Calculated properties

compound; case; functional; remark; result
Si–O bond cleavage in Si(OH)2F-OSiH3 (a cluster model of SiO2) by F⁻ in aqueous solution; 1 further explicit water, etchant at 1 mol/L, associative path; ωB97M-V/C-PCM//B3LYP-D4; "this method missed its lab check; with so few waters the barrier may be far off"; "Gibbs energy barrier at 25 °C (largest rise from the reactants or any minimum reached first) 58.0 kJ/mol; log10 of the Eyring rate per bond in s⁻¹ (25 °C, 1 mol/L of etchant) 2.6"
aqueous Si-O scission with NH2O⁻ as the etching species (Si(OSiH3)3-OH cluster for SiO2); 3 further explicit waters, etchant at 1 mol/L, associative path; r2SCAN-D4/SMD//B3LYP-D4; this method missed its lab check; "Gibbs energy barrier at 25 °C (largest rise from the reactants or any minimum reached first) 87.0 kJ/mol; log10 of the Eyring rate per bond in s⁻¹ (25 °C, 1 mol/L of etchant) -2.5"
HF-mediated In–P bond scission in the InP model cluster In(OH)2(H2O)-PH2 in water; 2 further explicit waters, etchant at 1 mol/L, an alternative to the lowest path found, a path on which the metal first binds the new group; ωB97M-V/SMD//B3LYP-D4; "this method missed its lab check; the metal has fewer neighbors than in many solids, so may react far more easily than its film; the metal may hold too few waters; ωB97M-V's barriers on metals are below measured ones"; Gibbs energy barrier at 25 °C (largest rise from the reactants or any minimum reached first) 96.2 kJ/mol
aqueous cleavage of the Ge-Si bond of GeH2-Si on an edge of a ten-atom cage cut from silicon and capped with H, as on a (100) face, with Si elsewhere (a cluster model of SiGe) by F⁻; 3 further explicit waters, etchant at 1 mol/L, direct path with no adduct; ωB97M-V/C-PCM//B3LYP-D4; "this method missed its lab check; ωB97M-V's barriers for Ge and SiGe are far above those from measured etch rates"; "Gibbs energy barrier at 25 °C (largest rise from the reactants or any minimum reached first) 157.0 kJ/mol; log10 of the Eyring rate per bond in s⁻¹ (25 °C, 1 mol/L of etchant) -14.7"
H3O⁺-promoted hydrolysis of the Si–F bond of Si(OH)3-F in aqueous acid; 4 further explicit waters, etchant at 1 mol/L, associative path; ωB97M-V/SMD//B3LYP-D4; "this method missed its lab check; probably too high, as the hydronium must stay beside the bond"; "Gibbs energy barrier at 25 °C (largest rise from the reactants or any minimum reached first) 90.1 kJ/mol; log10 of the Eyring rate per bond in s⁻¹ (25 °C, 1 mol/L of etchant) -3.0; log10 of the second-order Eyring rate constant per bond in L mol⁻¹ s⁻¹ (25 °C, dilute limit) -3.0"
aqueous Si-N scission with H2PO4⁻ as the etching species (Si(CH2SiH3)(OH)2-NHSiH3 cluster for SiCN); 3 further explicit waters, etchant at 1 mol/L, associative path; LC-ωPBE-D3(BJ)/SMD//B3LYP-D4; "this method missed its lab check; ωB97M-V's Si-N barriers are far below those from measured etch rates"; "Gibbs energy barrier at 25 °C (largest rise from the reactants or any minimum reached first) 60.9 kJ/mol; log10 of the Eyring rate per bond in s⁻¹ (25 °C, 1 mol/L of etchant) 2.1"
reaction of HF with the hafnium silicate model compound Hf(OH)3-OSi(OH)3 to break the Hf–O bond under aqueous conditions; 3 further explicit waters, etchant at 1 mol/L, a path on which the metal first binds the new group; ωB97M-V/SMD//B3LYP-D4; "this method missed its lab check; the metal has fewer neighbors than in many solids, so may react far more easily than its film; the metal may hold too few waters; ωB97M-V's barriers on metals are below measured ones; forms with a further bridge, which can be much lower, were left out"; "Gibbs energy barrier at 25 °C (largest rise from the reactants or any minimum reached first) 57.6 kJ/mol; log10 of the Eyring rate per bond in s⁻¹ (25 °C, 1 mol/L of etchant) 2.7"
Si–F cleavage reaction of Si(OH)3-F with OH⁻ in water; 4 further explicit waters, etchant at 1 mol/L, associative path; r2SCAN-D4/SMD//B3LYP-D4; this method missed its lab check; "Gibbs energy barrier at 25 °C (largest rise from the reactants or any minimum reached first) 44.8 kJ/mol; log10 of the Eyring rate per bond in s⁻¹ (25 °C, 1 mol/L of etchant) 4.9"
the aqueous cleavage of the Si-Si bond of SiH(SiH3)2-SiH3 (a cluster model of silicon) by water; 4 further explicit waters, in pure water, an alternative to the lowest path found, associative path; LC-ωPBE-D3(BJ)/SMD//B3LYP-D4; this method missed its lab check; Gibbs energy barrier at 25 °C (largest rise from the reactants or any minimum reached first) 163.0 kJ/mol
Si–N bond cleavage by H3PO4 together with H3O⁺ in the silicon nitride cluster model Si(NHSiH3)(NH2)2-NHSiH3 in aqueous solution; 3 further explicit waters, etchant at 1 mol/L, its parts already together, associative path; ωB97M-V/SMD//B3LYP-D4; "this method missed its lab check; probably overstates the barrier, as another protonated group would leave first; ωB97M-V's Si-N barriers are far below those from measured etch rates"; "Gibbs energy barrier at 25 °C (largest rise from the reactants or any minimum reached first) 37.8 kJ/mol; log10 of the Eyring rate per bond in s⁻¹ (25 °C, 1 mol/L of preassociated etchant) 6.2"
the aqueous cleavage of the Si-Si bond of SiH(SiH3)F-SiH3 (a cluster model of silicon) by OH⁻; 3 further explicit waters, etchant at 1 mol/L, associative path; r2SCAN-D4/SMD//B3LYP-D4; this method missed its lab check; "Gibbs energy barrier at 25 °C (largest rise from the reactants or any minimum reached first) 26.3 kJ/mol; log10 of the Eyring rate per bond in s⁻¹ (25 °C, 1 mol/L of etchant) 8.2"
the aqueous cleavage of the Hf-N bond of HfF3-NHHf(OH)3 (a cluster model of the oxidised surface of a nitride of Hf) by HF2⁻; 3 further explicit waters, etchant at 1 mol/L, a path on which the metal first binds the new group; ωB97M-V/SMD//B3LYP-D4; "this method missed its lab check; the metal has fewer neighbors than in many solids, so may react far more easily than its film; the metal may hold too few waters; ωB97M-V's barriers on metals are below measured ones; forms with a further bridge, which can be much lower, were left out"; "Gibbs energy barrier at 25 °C (largest rise from the reactants or any minimum reached first) 66.3 kJ/mol; log10 of the Eyring rate per bond in s⁻¹ (25 °C, 1 mol/L of etchant) 1.2"
the aqueous cleavage of the Zr-O bond of Zr(OSiH3)2(OH)-OSiH3 (a cluster model of a silicate of Zr) by HCl; 3 further explicit waters, etchant at 1 mol/L, its parts already together, a path on which the metal first binds the new group; ωB97M-V/C-PCM//B3LYP-D4; "this method missed its lab check; B3LYP-D4 and ωB97M-V disagree, so the saddle may be misplaced; the metal has fewer neighbors than in many solids, so may react far more easily than its film; the metal may hold too few waters; ωB97M-V's barriers on metals are below measured ones; forms with a further bridge, which can be much lower, were left out"; "Gibbs energy barrier at 25 °C (largest rise from the reactants or any minimum reached first) 62.9 kJ/mol; log10 of the Eyring rate per bond in s⁻¹ (25 °C, 1 mol/L of preassociated etchant) 1.8"
solution-phase oxidation by HO2⁻ of the Ge–Si linkage in Ge(SiH3)F2–SiH3 (a cluster mimicking SiGe, with water as solvent); 3 further explicit waters, etchant at 1 mol/L, a second alternative to the lowest path found, multistep oxidation; ωB97M-V/SMD//B3LYP-D4; "this method missed its lab check; rough, as a constrained structure stands in for a saddle; ωB97M-V's barriers for Ge and SiGe are far above those from measured etch rates"; Gibbs energy barrier at 25 °C (largest rise from the reactants or any minimum reached first) 61.2 kJ/mol
aqueous cleavage of the Si-O bond of Si(OH)-O at a bridgehead of the cage Si(OSiH2O)3SiH (a cluster model of SiO2) by water (helped by H3PO4); 3 further explicit waters, etchant at 1 mol/L, an alternative to the lowest path found, associative path; ωB97M-V/C-PCM//B3LYP-D4; this method missed its lab check; Gibbs energy barrier at 25 °C (largest rise from the reactants or any minimum reached first) 99.1 kJ/mol
the aqueous cleavage of the Si-O bond of Si(OH)2F-OSiH3 (a cluster model of SiO2) by HF2⁻; 6 further explicit waters, etchant at 1 mol/L, an alternative to the lowest path found, associative path; ωB97M-V/SMD//B3LYP-D4; this method missed its lab check; Gibbs energy barrier at 25 °C (largest rise from the reactants or any minimum reached first) 40.1 kJ/mol